Computed values

Compound, Symmetry, Theory, Net magnetic moment [μB/atom]
MgBeSiO4, #62, DFT-r2SCAN, 0.00
CsIn(TeO3)BrCl, #2, DFT-HSE06, 0.00
LiYMgWN4, #82, DFT-r2SCAN, 0.00
Rb4CaP, #129, DFT-r2SCAN, 0.03
K2SiC, #227, DFT-HSE06, 0.00
ordered In0.25Ga1.75O3, #2, DFT-HSE06, 0.00
Cu14Zn9Si3, R3m, DFT-r2SCAN, 0.00
KAs8O12(AsF6), Pmmm, DFT-HSE06, 0.00
Bi2PTe3I3, P31m, rev-vdW-DF2, 0.00
MgCu4As2, #136, DFT-r2SCAN, 0.00
Y2InSi2, #127, revTPSS, 0.00
VMn2Co3Ge2P, #38, DFT-r2SCAN, 1.24